Q: What does r²SCAN-D4//PBE0-D3(BJ) give for the gas-phase reaction SiH3OCH(CH3)2 → SiH2OCH(CH3)2 + H (remark: not checked against measurements)?
A: The enthalpy of reaction at 298 K is 365.3 kJ mol⁻¹.

Q: What does PW6B95-D3(BJ)//ωB97X-D3(BJ) give for the gas-phase reaction Si(CH3)3(OCH3) + Si(OH)(OSiH3)3 → Si(CH3)3(OSi(OSiH3)3) + CH3OH (second reactant: a molecular model of a lone silanol; surface modeled: silica) (remark: not checked against measurements)?
A: The ΔH_rxn at 298 K is -29.1 kJ mol⁻¹.

Task: estimate the rev-vdW-DF2//PBE0-D3(BJ) result for the gas-phase reaction Al(C2H5)2(CH3O) → Al(C2H5)(CH3O)(CH2) + CH3 (remark: not checked against measurements).
Answer: enthalpy of reaction at 298 K 341.6 kJ mol⁻¹

Q: What does optB88-vdW//PBE0-D3(BJ) give for the gas-phase reaction Al(dmap)(CH3)2 → Al(dmap)(CH3) + CH3 (dmap: 1-dimethylamino-2-propoxide) (remark: not checked against measurements)?
A: The enthalpy of reaction at 298 K is 342.0 kJ mol⁻¹.

Task: estimate the PBE0-D3(BJ) result for the gas-phase reaction AlMeCl2 + HF → AlFCl2 + CH4.
Answer: enthalpy of reaction at 298 K -151.8 kJ mol⁻¹ and entropy change of the reaction at 298 K and 1 bar -10 J/(mol K)

Q: What does PBE0-D3(BJ) give for the gas-phase reaction Al(NEtMe)3 → AlH(NEtMe)2 + MeN=CHMe (remark: not checked against measurements)?
A: The enthalpy of reaction at 298 K is 149.5 kJ mol⁻¹ and the entropy change of the reaction at 298 K and 1 bar is 178 J/(mol K).

Q: What does PBE0-D3(BJ) give for the gas-phase reaction ReO3(OtBu) → ReO3(OH) + Me2C=CH2 (remark: not checked against measurements)?
A: The enthalpy of reaction at 298 K is 93.2 kJ mol⁻¹ and the entropy change of the reaction at 298 K and 1 bar is 181 J/(mol K).

Task: estimate the PW6B95-D3(BJ)//ωB97X-D3(BJ) (ωB97X-V for some structures) result for the gas-phase oxidative addition MoCp(CO)(NO) + HCl → MoHCpCl(CO)(NO) (remark: the same calculation in ωB97M-V missed its lab check on transition metals' reaction enthalpies).
Answer: ΔH_rxn at 298 K -157.7 kJ mol⁻¹

Task: estimate the ωB97M-V//PBE0-D3(BJ) result for the gas-phase reaction Ir(iPr-amd)3 + H2O → Ir(OH)(iPr-amd)2 + HiPr-amd (iPr-amd: N,N'-diisopropylacetamidinato) (remark: not checked against measurements).
Answer: enthalpy of reaction at 298 K 131.1 kJ mol⁻¹, reaction Gibbs free energy at 298 K and 1 bar 106 kJ mol⁻¹, reaction Gibbs free energy at 500 K and 1 bar 89 kJ mol⁻¹ and reaction Gibbs free energy at 700 K and 1 bar 73 kJ mol⁻¹

Task: estimate the PW6B95-D3(BJ)//ωB97X-D3(BJ) result for the gas-phase reaction Ru(C2H5)Cp(CO) + Si(CH3)(OSiH3)3 → Ru(Si(OSiH3)3)(C2H5)(CH3)Cp(CO) (second reactant: a molecular model of a methyl; surface modeled: a low-k organosilicate) (remark: not checked against measurements).
Answer: ΔH_rxn at 298 K 7.1 kJ mol⁻¹

Task: estimate the PBE0-D3(BJ)//ωB97X-D3(BJ) result for the gas-phase conversion of SiHCl3 to SiHCl2OCH3 via protonolysis by CH3OH with release of HCl.
Answer: ΔH_rxn at 298 K -20.7 kJ mol⁻¹

Task: estimate the ωB97M-V//PBE0-D3(BJ) result for the gas-phase reaction TiBr4 + H2S → TiBr3(SH) + HBr (remark: not checked against measurements).
Answer: enthalpy of reaction at 298 K 53.1 kJ mol⁻¹, reaction Gibbs free energy at 298 K and 1 bar 47 kJ mol⁻¹, reaction Gibbs free energy at 500 K and 1 bar 42 kJ mol⁻¹ and reaction Gibbs free energy at 700 K and 1 bar 37 kJ mol⁻¹